Simulation summary

AlKRbF5 (Pmmm) was studied in DFT-PBEsol, where its modulus of rigidity (Hill average) equals 15.70 GPa, its isotropic Young's modulus in the Voigt–Reuss–Hill (VRH) scheme equals 39.72 GPa, its ν_VRH equals 0.265, its isotropic aggregate VP equals 4.043 km s⁻¹ and its transverse sound velocity vt of the polycrystalline aggregate equals 2.287 km s⁻¹.

Hg4S2SeTe (I-4) was studied in DFT-PBEsol, where its modulus of rigidity (Hill average) equals 14.51 GPa, its isotropic Young's modulus in the Voigt–Reuss–Hill (VRH) scheme equals 39.86 GPa, its second-order elastic constant C11 equals 63.41 GPa, its second-order elastic constant C12 equals 47.18 GPa, its second-order elastic constant C13 equals 47.33 GPa and its second-order elastic constant C33 equals 62.82 GPa.

Within MACE-MPA-0 (machine-learned potential), InPdCoSc (F-43m) is found to have a modulus of rigidity (Hill average) of 43.54 GPa, an isotropic Young's modulus in the Voigt–Reuss–Hill (VRH) scheme of 116.3 GPa, a ν_VRH of 0.336, an isotropic aggregate VP of 4.621 km s⁻¹, a transverse sound velocity vt of the polycrystalline aggregate of 2.296 km s⁻¹ and a ΘD (elastic) of 302.3 K.

NiTa3 (Pm-3n) was studied in EAM (force field), where its modulus of rigidity (Hill average) equals 39.03 GPa, its isotropic Young's modulus in the Voigt–Reuss–Hill (VRH) scheme equals 107.0 GPa, its second-order elastic constant C11 equals 274.8 GPa, its second-order elastic constant C12 equals 70.50 GPa, its second-order elastic constant C44 equals 17.77 GPa and its ν_VRH equals 0.371.

Within PET-OMAD-S (machine-learned potential), AlPS4 (I-4) is found to have a modulus of rigidity (Hill average) of 15.68 GPa, an isotropic Young's modulus in the Voigt–Reuss–Hill (VRH) scheme of 38.69 GPa, a second-order elastic constant C11 of 44.23 GPa, a second-order elastic constant C12 of 2.61 GPa, a second-order elastic constant C13 of 23.06 GPa and a second-order elastic constant C33 of 38.91 GPa.

InB5P3Sb3 (P3m1) was studied in MACE-MPA-0 (machine-learned potential), where its modulus of rigidity (Hill average) equals 21.85 GPa, its isotropic Young's modulus in the Voigt–Reuss–Hill (VRH) scheme equals 58.43 GPa, its second-order elastic constant C11 equals 138.8 GPa, its second-order elastic constant C12 equals 60.97 GPa, its second-order elastic constant C13 equals 23.16 GPa and its second-order elastic constant C33 equals 80.34 GPa.

Within PET-OMAD-S+D3(BJ) (machine-learned potential), Rb2AuAs (Cmcm) is found to have a modulus of rigidity (Hill average) of 10.91 GPa, an isotropic Young's modulus in the Voigt–Reuss–Hill (VRH) scheme of 28.63 GPa, a ν_VRH of 0.312, an isotropic aggregate VP of 2.509 km s⁻¹, a transverse sound velocity vt of the polycrystalline aggregate of 1.312 km s⁻¹ and a ΘD (elastic) of 142.2 K.

SnCd4Se5 (I4/mmm) was studied in MACE-MPA-0 (machine-learned potential), where its modulus of rigidity (Hill average) equals 23.72 GPa, its isotropic Young's modulus in the Voigt–Reuss–Hill (VRH) scheme equals 61.97 GPa, its second-order elastic constant C11 equals 83.99 GPa, its second-order elastic constant C12 equals 41.01 GPa, its second-order elastic constant C13 equals 35.34 GPa and its second-order elastic constant C33 equals 88.07 GPa.

Within PET-OMat-S (machine-learned potential), Co4Cr (I4/m) is found to have a modulus of rigidity (Hill average) of 114.1 GPa, an isotropic Young's modulus in the Voigt–Reuss–Hill (VRH) scheme of 264.4 GPa, a second-order elastic constant C11 of 253.1 GPa, a second-order elastic constant C12 of 50.61 GPa, a second-order elastic constant C13 of 84.56 GPa and a second-order elastic constant C33 of 216.4 GPa.

Within DFT-PBEsol, InAlY2O6 (P21/c) is found to have a modulus of rigidity (Hill average) of 82.29 GPa, an isotropic Young's modulus in the Voigt–Reuss–Hill (VRH) scheme of 214.8 GPa, a ν_VRH of 0.305, an isotropic aggregate VP of 6.975 km s⁻¹ and a transverse sound velocity vt of the polycrystalline aggregate of 3.696 km s⁻¹.

Within DFT-PBEsol, AlGa2NAs2 (I-4m2) is found to have a modulus of rigidity (Hill average) of 46.36 GPa, an isotropic Young's modulus in the Voigt–Reuss–Hill (VRH) scheme of 118.8 GPa, a second-order elastic constant C11 of 163.9 GPa, a second-order elastic constant C12 of 43.00 GPa, a second-order elastic constant C13 of 67.48 GPa and a second-order elastic constant C33 of 132.0 GPa.

Ta3Ir4Cu (Pmmm) was studied in PET-MAD-S 1.6 (machine-learned potential), where its modulus of rigidity (Hill average) equals 75.90 GPa, its isotropic Young's modulus in the Voigt–Reuss–Hill (VRH) scheme equals 205.3 GPa, its ν_VRH equals 0.353, its isotropic aggregate VP equals 4.226 km s⁻¹, its transverse sound velocity vt of the polycrystalline aggregate equals 2.016 km s⁻¹ and its ΘD (elastic) equals 272.0 K.

Within SevenNet-0 (machine-learned potential), BaSr3Zn2 (P4mm) is found to have a modulus of rigidity (Hill average) of 7.64 GPa, an isotropic Young's modulus in the Voigt–Reuss–Hill (VRH) scheme of 19.78 GPa, a second-order elastic constant C11 of 31.23 GPa, a second-order elastic constant C12 of 6.98 GPa, a second-order elastic constant C13 of 9.40 GPa and a second-order elastic constant C33 of 29.68 GPa.

Within PET-OMat-S (machine-learned potential), Ba2TlNaBr6 (R3) is found to have a modulus of rigidity (Hill average) of 4.47 GPa, an isotropic Young's modulus in the Voigt–Reuss–Hill (VRH) scheme of 12.18 GPa, a second-order elastic constant C11 of 21.48 GPa, a second-order elastic constant C12 of 13.54 GPa, a second-order elastic constant C13 of 11.90 GPa and a second-order elastic constant C33 of 16.91 GPa.

Within PET-OMAD-S (machine-learned potential), KIBr (C2/m) is found to have a modulus of rigidity (Hill average) of 2.41 GPa, an isotropic Young's modulus in the Voigt–Reuss–Hill (VRH) scheme of 6.72 GPa, a highest phonon frequency at q = 0 for the cell used in the calculation of 183.7 1/cm, an enthalpy of mixing ΔH_mix from the C2/m end members KBr2 and KI2 of -37.40 meV/atom, a ν_VRH of 0.396 and an isotropic aggregate VP of 2.124 km s⁻¹.

Within EAM (force field), AgNi2Fe (R-3m) is found to have a modulus of rigidity (Hill average) of 35.01 GPa, an isotropic Young's modulus in the Voigt–Reuss–Hill (VRH) scheme of 96.09 GPa, a second-order elastic constant C11 of 180.7 GPa, a second-order elastic constant C12 of 99.04 GPa, a second-order elastic constant C13 of 83.97 GPa and a second-order elastic constant C33 of 237.1 GPa.